Simulation summary

| Compound | Symmetry | Theory | Result |
|---|---|---|---|
| Yb3SbIBr2 | P4/mmm | r2SCAN+rVV10 | mean net atomic charge of Yb from Bader analysis 1.44 e; mean net atomic charge of Sb from Bader analysis -1.87 e; mean net atomic charge of I from Bader analysis -0.80 e; mean net atomic charge of Br from Bader analysis -0.84 e |
| ScMnGe (scandium manganese germanide) | No. 62 | DFT-r2SCAN | mean net atomic charge of Sc from Bader analysis 1.52 e; mean net atomic charge of Mn from Bader analysis 0.19 e; mean net atomic charge of Ge from Bader analysis -1.70 e |
| SrOsO3 | Pnma | DFT-r2SCAN | mean net atomic charge of Sr from Bader analysis 1.63 e; mean net atomic charge of Os from Bader analysis 1.98 e; mean net atomic charge of O from Bader analysis -1.20 e |
| ordered MnGa0.5Al0.5 | No. 123 | DFT-r2SCAN | mean net atomic charge of Mn from Bader analysis -0.04 e; mean net atomic charge of Ga from Bader analysis -0.72 e; mean net atomic charge of Al from Bader analysis 0.79 e |
| Y4MgAgZn2 | R-3m | DFT-r2SCAN | mean net atomic charge of Y from Bader analysis 1.41 e; mean net atomic charge of Mg from Bader analysis 0.21 e; mean net atomic charge of Ag from Bader analysis -1.82 e; mean net atomic charge of Zn from Bader analysis -2.02 e |
| SrIn2I4 (strontium indium iodide) | No. 12 | r2SCAN+rVV10 | mean net atomic charge of Sr from Bader analysis 1.53 e; mean net atomic charge of In from Bader analysis 0.61 e; mean net atomic charge of I from Bader analysis -0.69 e |
| NiAs-type NiBi | P63/mmc | DFT-r2SCAN | mean net atomic charge of Ni from Bader analysis -0.18 e; mean net atomic charge of Bi from Bader analysis 0.18 e |
| B6As | R-3m | DFT-r2SCAN | mean net atomic charge of B from Bader analysis 0.04 e; mean net atomic charge of As from Bader analysis -0.27 e |
| Li7AuN2 (lithium gold nitride) | No. 65 | DFT-r2SCAN | mean net atomic charge of Li from Bader analysis 0.85 e; mean net atomic charge of Au from Bader analysis -1.24 e; mean net atomic charge of N from Bader analysis -2.37 e |
| Zr2Ti3In3 | Immm | DFT-r2SCAN | mean net atomic charge of Zr from Bader analysis 0.56 e; mean net atomic charge of Ti from Bader analysis 0.73 e; mean net atomic charge of In from Bader analysis -1.10 e |
| V2S3 | P21/c | DFT-r2SCAN | mean net atomic charge of V from Bader analysis 1.51 e; mean net atomic charge of S from Bader analysis -1.01 e |
| RhSnIrO6 (rhodium tin iridium oxide) | No. 102 | DFT-r2SCAN | mean net atomic charge of Rh from Bader analysis 1.59 e; mean net atomic charge of Sn from Bader analysis 2.60 e; mean net atomic charge of Ir from Bader analysis 1.99 e; mean net atomic charge of O from Bader analysis -1.03 e |